DFT results

At the ωB97X-D3(BJ) level, gaseous Mo(C2H4)(CO)3⁺ (doublet, cation of: tricarbonyl(ethylene)molybdenum) shows an energy of zero-point vibrations of 2.135 eV.

According to r2SCAN with HSE06 band edges, a H(i) center in α-quartz silica [P3221, No. 154] (remark: the host's gap may be too narrow) has a charge-state transition level (-/+) referenced to the VBM of 5.10 eV and a charge-state transition level (-/+) under the CBM of 2.70 eV.

According to CCSD(T)//ωB97X-D3(BJ), the gas-phase dissociative electron attachment e⁻ + Mo(CNMe) → Mo⁻ + CNMe (CNMe: methyl isocyanide) (remark: not checked against measurements; a ground state's spin is unsure) has an E_th (thermochemical, 0 K) of -0.10 eV.

At the r2SCAN+rVV10 level, a free-standing (-101) slab of monoclinic (P21/c) ZrO2 with 8 cation layers (adsorbate density 4 H2O/35 Å² on each face) (remark: not checked against measurements) shows an interlayer relaxation between cation layers 1 and 2 relative to the bulk (numbered from the surface, averaged over both faces) of -3.8 %, an interlayer relaxation between cation layers 2 and 3 relative to the bulk (numbered from the surface, averaged over both faces) of 1.4 %, an interlayer relaxation between cation layers 3 and 4 relative to the bulk (numbered from the surface, averaged over both faces) of 0.4 % and an interlayer relaxation between cation layers 4 and 5 relative to the bulk (numbered from the surface, averaged over both faces) of -0.2 %.

At the LDA on r2SCAN+rVV10 geometries level, a shorted capacitor of polar (Pca21) ZrO2 (001) between Si-ended CoSi2(001) electrodes (8 cation planes thick, fluorite-type CoSi2 strained to fit the film, abrupt single-domain model, polarization counted from cubic fluorite) (remark: the same calculation in HSE06 missed its lab check) shows a Schottky barrier for electrons Φ_Bn (P away from the contact) of 1.09 eV, an n-type Schottky barrier with polarisation pointing towards the interface of 1.08 eV, a p-type Schottky barrier with polarisation pointing away from the interface of 2.69 eV and a hole barrier Φ_h at the interface with positive bound polarization charge of 2.69 eV.

At the r2SCAN+rVV10 level, the reaction Si-N + HCl → Si-Cl + H-N of one molecule with one Si-N bond in amorphous SiOCN with 11% H (modelled as Si40O40N18C10H14) (at one 1.81 Å bond picked as typical, with the attacked Si bonded to 2 O and 2 N, and the leaving N to 3 Si at angles of 106° and 127° to the bond, before the molecule comes) (remark: the glass is a bond-switching model) shows a Bader charge on the attacked Si atom of 3.16 e and a q_Bader(leaving N) of -2.30 e.

According to binary-encounter-Bethe (BEB) theory on Hartree-Fock orbitals with an ωB97M-V threshold, gaseous HOI (name: hypoiodous acid) (remark: not checked against measurements) has an electron-impact TICS at 70 eV of 6.72 Å², an electron-impact TICS at 100 eV of 6.40 Å², an electron-impact TICS at 200 eV of 4.94 Å², an electron-impact TICS at 500 eV of 2.85 Å² and an electron-impact TICS at 1000 eV of 1.72 Å².

According to LAK on r2SCAN geometries, an H atom (of a hydroxyl; nearest O at 0.983 and 1.82 Å; its O has Ga at 1.91 Å (which has 4 O), Zn at 2.06 Å (3 O), Zn at 2.46 Å (5 O)) at interstitial H (charge -1; as a hydroxyl; nearest metals Ga at 2.4 Å, Zn at 2.5 Å, Zn at 2.6 Å, Ga at 2.8 Å and Ga at 3.0 Å) in amorphous mixed oxide of indium, gallium and zinc in the atomic proportions 1:1:4 (remark: such values missed their lab check, which had only other elements; a learned potential made the glass; it may ionize in a larger cell; metals trap two of the electrons, and in HSE06 such forms are almost never as stable as charge +1) has a ²H C_Q of 0.237 MHz and a η (EFG) of 0.05.

At the r2SCAN with half a core hole level, an O atom (neighbours Zn at 1.96 Å (which has 4 O), In at 2.08 Å (4 O), In at 2.13 Å (5 O), In at 2.46 Å (5 O); 2.51 Å from the defect) at an O vacancy (charge +2; the missing O was bonded to 1 In, 1 Ga and 1 Zn; nearest metals Ga at 2.0 Å, Zn at 2.1 Å, In at 2.3 Å, Ga at 2.6 Å and Ga at 3.3 Å) in a-InGaZnO4 at a low density of 5.53 g/cm³ (1 eV smearing, energy calibration from the experimental ZnO peak position) (remark: not checked against measurements; a learned potential made the glass; includes a lasting rearrangement of the glass) shows an O K-edge XAS peak cross-section (1st of 3 peaks) of 1.00 Mb, a X-ray absorption cross-section σ at the 2nd of 3 O K-edge peaks of 1.03 Mb and an O K-edge XANES intensity at the top of peak 3 of 3 (as a cross section) of 0.51 Mb.

According to transition-state theory on r2SCAN+rVV10, the reaction BH* → B* + H* (decomposition of an adsorbed fragment; the group's H moves to a surface Ge atom that is bonded to its site) bridging neighbouring atoms of two dimers in one row (Ge and Ge) on otherwise clean Ge(001)-2×1 (2.56 nm² cell) (remark: this method missed its lab check on barriers; a higher saddle may lie on the way; other bonds change too; the surface rearranged as it relaxed) has a log10(k/s⁻¹) at 300 °C of -3.2, a log10(k/s⁻¹) at 400 °C of -0.7 and a log10(k/s⁻¹) at 500 °C of 1.1.

At the PBE0-D3(BJ)//ωB97X-D3(BJ) level, the gas-phase dissociation AuMe(CNMe) → AuMe + CNMe (CNMe: methyl isocyanide) (remark: not checked against measurements) shows a dissociation energy at 0 K of 1.93 eV.

At the RPBE ΔSCF on r2SCAN+rVV10 geometries level, a Zn atom (in C2H5Zn; bonded to C, and to 3 Cu of the surface) of reacted ZnEt2 (split into C2H5Zn (on Cu) and C2H5 (on Cu)) on bare Cu(111) (coverage 0.67 per nm²) (remark: not checked against measurements; other products may be lower) shows a core-level Zn 2p3/2 binding-energy shift (relative to Zn bonded to 2 C in gaseous ZnEt2, after adding the adsorbate-free surface's work function) of -2.37 eV.

At the transition-state theory on r2SCAN+rVV10 level, the reaction Ga-O + H2O → Ga-OH + H-O of one molecule with one Ga-O bond in amorphous-phase Ga2O3 (attack at the Ga of one GaO4 unit, 1.79 Å bond picked for low final-state energy, leaving O shared by 2 Ga with a bridging angle of 103°) (remark: not checked against measurements; a learned potential made the glass; other bonds change too; the search is unsure in glasses with a metal; includes the molecule's move from another atom, where it may react more easily; the attacked bond doesn't fully break; no tunnelling or back reaction) shows a log10 of the first-order rate constant in s⁻¹ at 400 °C for a molecule adjacent to the bond of 9.7 and a log10 of the first-order rate constant in s⁻¹ at 900 °C for a molecule adjacent to the bond of 11.7.

At the r2SCAN+rVV10 level, the reaction Si-H* + PH2(tBu) → Si-PH(tBu)* + H2 (PH2(tBu) = (tert-butyl)phosphine) on H-passivated Si(110) with a single H bonded to every outermost Si atom (surface cell area 1.25 nm²) shows a H-H separation at the saddle point (bond formed in the reaction) of 1.14 Å, a d_TS(P–Si) of the bond formed in the reaction of 2.38 Å, a Si–H separation at the saddle point for the bond that breaks of 1.80 Å, a P–H separation at the saddle point for the bond that breaks of 1.57 Å and a lower limit of the transition-state imaginary frequency of 1235 cm^-1.

According to rev-vdW-DF2, the Ru(c-CCHCHCHCH)(C2H5)(CO)2 adsorbate on the (0001) facet of Ru (remark: this method missed its lab check; a ligand is bound by another atom than usual) has a formation energy w.r.t. Ru(s) + CH4(g) + H2O(g) + H2(g) of 7.39 eV.

At the ωB97M-V//ωB97X-D3(BJ) level, the gas-phase reaction Ru(C2H5)Cp(CO)2 + Si(OH)(OSiH3)3 → RuCp(OH)(CO)2 + Si(OSiH3)3(CH2CH3) (second reactant: a molecular model of a lone silanol; surface modeled: silica) (remark: not checked against measurements) shows an enthalpy of the singlet transition state relative to the separated reactants at 298 K of 215.0 kJ mol⁻¹.

At the rev-vdW-DF2//r2SCAN+rVV10 level, the reaction Co* + 2 Cl* + DME(g) → Co vacancy + CoCl2(DME)(g) (DME = 1,2-dimethoxyethane) at a top Co atom (originally bonded to 5 Cl) on (10-14) CoCl2 (1.49 nm² supercell) (remark: not checked against measurements) shows a total reaction energy per atom removed of 0.91 eV.

According to TASK, O-vacancy defect near the interface of an amorphous ZrO2 film on amorphous Al2O3 (3.1 Å deep in the a-Al2O3 layer measured from interface 2, bonded to 3 Al) (remark: one site in one model; a metastable level in HSE06; the same calculation in HSE06 missed its lab check) has a (+1/0) charge transition level above the a-ZrO2 VBM of 3.72 eV.

At the r2SCAN-D4//ωB97X-D3(BJ) level, the gas-phase dissociative ionization e⁻ + AlMe2(OPh) → AlMe2⁺ + OPh + 2 e⁻ (remark: not checked against measurements) shows an E_th (thermochemical, 0 K) of 10.38 eV.

At the DFT-r2SCAN level, an O atom (bonded to 1 In and 2 Ga; 3.84 Å from the defect) at an O vacancy holding two H (charge +2; as one H on metal and a hydroxyl; the missing O was bonded to 1 In and 2 Ga; nearest metals Ga at 1.6 Å, In at 2.1 Å, Ga at 2.7 Å, Ga at 3.0 Å and In at 3.2 Å) in amorphous In-Ga oxide (In:Ga = 1:1) (remark: such values missed their lab check; a learned potential made the glass) shows a ¹⁷O quadrupolar coupling constant C_Q of 4.77 MHz and a η (EFG) of 0.66.

According to HSE06 on r2SCAN geometries, an O atom (of a hydroxyl; neighbours In at 2.19 Å (which has 5 O), In at 2.34 Å (6 O), In at 2.37 Å (6 O); H at 0.992 Å; 0.99 Å from the defect) at interstitial H (charge -1; as a hydroxyl; nearest metals In at 2.6 Å, In at 2.7 Å, In at 3.0 Å, In at 3.2 Å and In at 3.2 Å) in In2O3 with an amorphous structure (remark: such values missed their lab check; a learned potential made the glass; it may ionize in a larger cell; metals trap two of the electrons, and in HSE06 such forms are almost never as stable as charge +1; includes a lasting rearrangement of the glass; the sign means little, as η is near 1) has a ¹⁷O quadrupolar coupling constant C_Q of 4.73 MHz and a η (EFG) of 0.96.

According to ωB97M-V//PBE0-D3(BJ), the gas-phase reaction SEt2 → SHEt + C2H4 (remark: not checked against measurements) has an enthalpy change of the reaction at 298 K of 92.0 kJ mol⁻¹, a reaction free energy at 298 K and 1 bar of 43 kJ mol⁻¹, a reaction free energy at 500 K and 1 bar of 8 kJ mol⁻¹ and a reaction free energy at 700 K and 1 bar of -26 kJ mol⁻¹.

According to DFT-PBEsol, lanthanum oxide [P-3m1, No. 164] (A-type structure, in tension along [0001], other stresses relaxed) (remark: the same calculation in r2SCAN missed its lab check) has an ideal tensile strength (first maximum of the true stress) of 11.6 GPa.

At the scalar-relativistic r2SCAN level, the La–Hf pair (neutral atoms, isolated) (lowest-energy state found, with respect to the isolated atoms) (remark: not checked against measurements) shows an interaction energy at a separation of 0.9 Å of 472.8 eV and an interaction energy at a separation of 1 Å of 298.2 eV.

At the DFT-PBEsol level, a 4-atom Ti cluster on bare β-Mo2N(001) (remark: the same calculation in r2SCAN+rVV10 missed its lab check; reactions weren't searched for, so a lower one may exist) shows a ΔE (surface-bond-breaking vs lowest-energy intact configuration) of -0.60 eV.

At the r2SCAN+rVV10//rev-vdW-DF2 level, the decomposition of surface-bound SiClN(CH3)2 to surface-bound N(CH3)2 and SiCl on silicon-terminated tetragonal MoSi2(112) (remark: not checked against measurements; the surface itself rearranges) shows a Δ_rE for separately adsorbed species of 0.06 eV.

At the r2SCAN+rVV10//rev-vdW-DF2 level, NH overlayer on W(110) (supercell area of 1.14 nm²) shows a mean reaction energy per adsorbate for forming the adlayer from NH3(g) and H2(g), at 0.9 nm⁻² of -1.72 eV, a mean reaction energy per adsorbate for forming the adlayer from NH3(g) and H2(g), at 3.5 nm⁻² of -1.72 eV, a mean reaction energy per adsorbate for forming the adlayer from NH3(g) and H2(g), at 5.3 nm⁻² of -1.70 eV, a mean reaction energy per adsorbate for forming the adlayer from NH3(g) and H2(g), at 7.0 nm⁻² of -1.63 eV, a mean reaction energy per adsorbate for forming the adlayer from NH3(g) and H2(g), at 8.8 nm⁻² of -1.59 eV and a mean reaction energy per adsorbate for forming the adlayer from NH3(g) and H2(g), at 10.5 nm⁻² of -1.51 eV.

According to HSE06 on r2SCAN+rVV10 geometries, titanium-doped HfO2 in the polar Pca2_1 phase, Ti on 12.5% of cation sites (cell relaxed to zero stress, single Hf28Ti4O64 SQS, lowest-energy polarization inversion path found with no imposed uniformity, 32 f.u.) (remark: the saddle is unconfirmed) has a calculated bandgap (at the transition state) of 5.12 eV.

According to scalar-relativistic r2SCAN, an isolated pair of neutral As and Sn atoms (lowest electronic state found, positive if the Sn end is positive) has a dipole moment function μ(R) at R = 0.7 Å of -0.67 D, a dipole moment function μ(R) at R = 0.8 Å of -0.73 D, a dipole moment function μ(R) at R = 0.9 Å of -0.40 D, a dipole moment function μ(R) at R = 1 Å of -0.15 D, a dipole moment function μ(R) at R = 1.1 Å of 0.03 D and a dipole moment function μ(R) at R = 1.2 Å of 0.19 D.

According to r2SCAN+rVV10, the reaction Al* + F* + Hhfac(g) → Al(hfac)* + HF(g) at the added Al atom (originally bonded to 5 F) on α-AlF3(01-12) + 1 AlF3 (1.92 nm² supercell) (remark: not checked against measurements; a state may be metastable) has a reaction energy for uptake of the ligand of -0.66 eV.

According to scalar-relativistic PBE0, the Ca–Sn pair (neutral atoms, isolated) (lowest-energy state found, with respect to the isolated atoms) (remark: not checked against measurements) has an interaction energy at a separation of 0.25 Å of 10314.3 eV, an interaction energy at a separation of 0.3 Å of 6788.1 eV, an interaction energy at a separation of 0.35 Å of 4576.5 eV, an interaction energy at a separation of 0.4 Å of 3213.5 eV, an interaction energy at a separation of 0.45 Å of 2332.2 eV and an interaction energy at a separation of 0.5 Å of 1743.2 eV.

At the DFT-PBEsol level, substitutional Th at the Σ5(210)[001] symmetric tilt grain boundary in fcc Ir (one Th atom per 0.17 nm² of GB area, tension normal to the GB at 0 K, lateral lattice parameters fixed, 30-site bicrystal, minimum width 3.9 Å, GB spacing 13 Å) (remark: not checked against measurements; usually a few % past an instability) shows a theoretical tensile strength (peak normal stress) of 25.2 GPa.